Simulation summary

Experiment gives ZnSe (F-43m) an electron affinity of 4.09 eV (300 K). Calculations on ZnSe(001) [P4₂/mnm, no. 136] (12.0 Å film) with DFT (PBEsol) yield an electron affinity (EA) of 3.88 eV.

Calculations on the neutral zirconium vacancy (site 1 of 3) in AlRu₆Zr₅ [Immm, no. 71] (24-atom cell) with r2SCAN meta-GGA yield an electronic density of states near the Fermi level (within about 0.4 eV) of 0.500 states/eV per atom.

With r2SCAN meta-GGA, we obtain for Lu₄Na₄SeS₇ [R3m, no. 160] a mh* (harmonic average over directions) of 0.516 m_0 and an alloy formation enthalpy from the R-3m parent compounds NaLuSe₂ and NaLuS₂ of 3.803 meV/atom.

Calculations on substitutional sulfur on the antimony site (site 1 of 2) in Ga₇As₅Sb₂ [Cm, no. 8] (1 in 6) with r2SCAN meta-GGA yield a cell length a of 7.100 Å, a length of lattice vector b of 4.092 Å, a c lattice constant of 23.51 Å, a mean distance between the dopant and its 4 nearest neighbours of 2.478 Å and a ΔV_atom/V_atom of -0.892 %.

Calculations on substitutional arsenic on the antimony site (next to 1 Co, 1 Rh and 2 Sb) in Co₃RhSb₁₂ [R-3, no. 148] (1 in 24) with HSE06 hybrid DFT yield a substitutional energy of 0.08 eV.

Calculations on Ga₆ScLa [P4/mmm, no. 123] with WC yield an electronic density of states near the Fermi level (within about 0.4 eV) of 0.454 states/eV per atom.

Calculations on AlZrHf₂N [Cmc2₁, no. 36] with r2SCAN meta-GGA yield a K0 of 156 GPa.

With SevenNet-l3i5 (machine-learned potential), we obtain for Hg₂CdZnS₃Se [Pm, no. 6] a Hill-averaged shear modulus GH of 15.89 GPa, a Young's modulus E in the Hill approximation of 43.23 GPa, a frequency of the highest optical mode at Γ in the computed cell of 273.1 1/cm, an alloy formation enthalpy from the Pm parent compounds Cd₂Hg₂S₃Se and Zn₂Hg₂S₃Se of 3.148 meV/atom, a polycrystalline Poisson's ratio ν (Hill average) of 0.360 and a polycrystalline longitudinal elastic wave velocity vl of 3.466 km/s.

Calculations on YMg₂ [I4₁/amd, no. 141] with vdW-DF2 yield an electronic density of states near the Fermi level (within about 0.4 eV) of 0.996 states/eV per atom.

Calculations on Sn₄AuSb [C2/c, no. 15] with r2SCAN meta-GGA (remark: doubtful: it includes the strain energy of another functional's geometry) yield a heat of formation of 0.07 eV atom⁻¹.

Calculations on Al₂AgLiS₄ [I-42m, no. 121] with HSE06 hybrid DFT yield a cell length a of 5.256 Å and a c lattice constant of 11.82 Å.

With WC, we obtain for VB₃ [C2/m, no. 12] an electronic density of states near the Fermi level (within about 0.4 eV) of 0.190 states/eV per atom.

Calculations on InBNP(010) [Cm, no. 8] (7.5 Å film) with r2SCAN meta-GGA (remark: doubtful: the cells may differ in a second way, such as a distortion that only some of them made, so their differences needn't come from the stated change) yield a surface formation energy of -0.24 J/m2.

Calculations on Mg2CdZnO4 [I-42m] with r²SCAN+D3(BJ)-ATM yield a me* of 0.28 m_0.

With r2SCAN meta-GGA, we obtain for a (010)-cut slab of VCa₂O₄ (about 14 Å thick (on the ordered crystal's own axes)) an electron affinity (EA) of 1.84 eV.

Calculations on substitutional arsenic on the oxygen site in ilmenite TiMgO₃ (1 in 24) with HSE06 hybrid DFT yield a cell length a of 5.124 Å, a c lattice constant of 14.20 Å, a mean distance between the dopant and its 4 nearest neighbours of 2.407 Å and a ΔV_atom/V_atom of 5.459 %.

Calculations on a neutral Ag vacancy in Au3Ag2In [Pmmn] (24-atom cell, from the pure elements) with HSE06 hybrid DFT (remark: doubtful: it includes the strain energy of another functional's geometry) yield an E_f of 0.54 eV.

Calculations on substitutional platinum on the tin site in D019 SnFe₃ (1 in 6) with HSE06 hybrid DFT yield an electronic density of states near the Fermi level (within about 0.4 eV) of 0.335 states/eV per atom, an electron spin polarization in an energy window around EF of -29.46 % and a largest on-site spin moment of 3.227 μB.

Calculations on substitutional fluorine on the boron site in tetragonal Cr₂B (1 in 8) with DFT (PBEsol) yield a substitutional energy of 3.51 eV.

With r2SCAN meta-GGA, we obtain for Pb substituting for Sb in CdSb2 [P-3m1] (1 in 18) a cell length a of 4.218 Å, a c lattice constant of 5.522 Å, a mean distance between the dopant and its 6 nearest neighbours of 3.108 Å and a ΔV_atom/V_atom of 0.445 %.

In the lab, V (bcc, Im-3m) shows a mean surface energy of 2.5 J/m². Calculations on bcc V(001) (5.9 Å film) with MEAM (force field) yield a surface formation energy of 2.73 J/m2.

Calculations on Sn₄Ge₄Se₇S [P1, no. 1] with r²SCAN+rVV10 yield a mean atomic volume of 25.2 Å³/atom.

Calculations on a neutral gold-on-tin antisite in SnAu₃Ag [C2/c, no. 15] (30-atom cell, from the pure elements) with SG4 (remark: doubtful: it includes the strain energy of another functional's geometry) yield an E_f of 0.49 eV.

Calculations on the (100) surface of Sr2Zr2Sb2OF2 [I4/mmm] (4.3 Å film) with r2SCAN meta-GGA yield an ionization energy of 3.13 eV.

Calculations on V2CuNi5 [Cmmm] with DFT-LDA (remark: doubtful: it includes the strain energy of another functional's geometry) yield a heat of formation of -0.20 eV atom⁻¹.

Calculations on Zn₃CdMgTe₅(100) [Imm2, no. 44] (4.4 Å film) with MS0 yield an ionization energy of 5.50 eV.

Calculations on the neutral magnesium vacancy (site 1 of 2) in Zn₃Cd₂Mg₂O₇ [R3m, no. 160] (42-atom cell) with DD-RSH-CAM yield a calculated energy separation between the highest filled and lowest empty states of 0.667 eV, a net magnetic moment of the simulation cell (spin only) of 2 μB and a largest on-site spin moment of 0.800 μB.

Calculations on Cu₅Pt₆As(001) [Immm, no. 71] (17.6 Å film) with DFT (PBEsol) yield an electronic density of states near the Fermi level (within about 0.2 eV) of 0.476 states/eV per atom.

Calculations on the neutral hafnium vacancy (site 1 of 2) in a sheet of PtHf₃S₈ (36-atom cell) with r²SCAN+D3(BJ) yield a WF of 6.55 eV.

Calculations on SrZnGa [Imm2] with PET-MAD-S 1.6 (machine-learned potential) (remark: without LO-TO splitting) yield a maximum zone-center phonon frequency (no LO-TO splitting) of 169 1/cm.

With DFT (PBEsol), we obtain for GdSr₂O₄(100) [Pbam, no. 55] (12.2 Å film) an electronic density of states near the Fermi level (within about 0.2 eV) of 0.591 states/eV per atom, an electron spin polarization in an energy window around EF of 99.97 % and a largest on-site spin moment of 6.653 μB.

Calculations on NiBaSi(001) [Cmce, no. 64] (15.0 Å film) with HSE06 hybrid DFT yield a calculated energy gap of 0.00 eV.